DFT results

Formula	Space group	Case	Functional	Remark	Calculated E_g [eV]	measured
ordered In₀.₇₅Ga₀.₂₅Se	I422, tetragonal	-	DFT (LDA)	-	0.00	-
LaZnSbO	P4/nmm, tetragonal	-	optB88-vdW	-	0.00	-
rokühnite (H₄FeO₂Cl₂)	-	(110) facet, 11.5 Å film	DFT-PBE	-	0.00	-
Li₃AlGa₂S₆	C2, monoclinic	-	HSE06@PBE	-	2.59	-
Fe2PtNi	Pmmm	(110) surface, 8.6 Å film	DFT-PBE	-	0.00	-
Rb₂TeBrCl₅	I4mm, tetragonal	-	DFT (LDA)	-	2.00	-
Ta₃NbN₄Br₄	P3m1, trigonal	-	PBE+D3(BJ)	-	0.00	-
romarchite (tin(II) oxide)	-	-	LDA (VWN)	doubtful: so small a gap may close between the k-points	0.03	band gap = 0.7 eV (indirect, optical absorption)
Al₂NP	P3m1, trigonal	(112̄0) facet, 8.7 Å film	DFT-HSE06	-	1.96	-
europium digermanide (EuGe₂)	P6/mmm, hexagonal	(112̄0) facet, 4.4 Å film	DFT-PBE	-	0.00	-
HfZrTi2O8	Pm	-	DFT-PBE	-	2.84	-
zinc-blende CdTe	F-43m	-	DFT-HSE06	-	1.38	band gap = 1.4 eV (p-type electrode)
BiAsN₂F₂	C2/c, monoclinic	2D sheet, 2 layers	HSE06@PBE	-	3.27	-
cubic CsPbCl3	Pm-3m	-	GW (G0W0 from PBEsol)	-	2.80	-
BAlN₂	Pmn2₁, orthorhombic	(100) facet, 7.1 Å film	PBE0@PBE	-	4.83	-
Si₂GeO₆	C2, monoclinic	-	GW (G0W0 from PBEsol)	-	7.65	-
rhombohedral germanium(II) telluride	-	(112̄0) facet, 8.4 Å film	HSE06@PBE	-	1.08	bulk GeTe (R3m): optical gap = 0.8 eV (crystalline, approximate absorption edge, probably Burstein-shifted above the true gap)
hafnium(IV) chloride (HfCl₄)	P2/c, monoclinic	-	HSE06@PBE	-	5.45	-
ordered Ga₀.₈Al₀.₂As	I4̄, tetragonal	-	DFT-PBEsol	-	0.69	Ga0.8Al0.2As (alloy, F-43m): band gap = 1.7 eV (film, host layers of quantum well solar cell)
InGa₅Te₆	Cm, monoclinic	-	PBE+D3(BJ)	doubtful: the gap is so narrow that the bands may be crossed or inverted	0.10	-
SnMoS4	P21/m	-	DFT (LDA)	-	0.00	-
MgPbF₄	P4/mmm, tetragonal	-	DFT-PBEsol	-	3.65	-
wurtzite ZnSe	P63mc	(11-20) surface, 6.0 Å film	PBE0@PBE	-	4.06	bulk ZnSe (wurtzite, P63mc): band gap = 2.8 eV
SnGeSi₂O₈	Immm, orthorhombic	-	DFT-PBEsol	-	2.45	-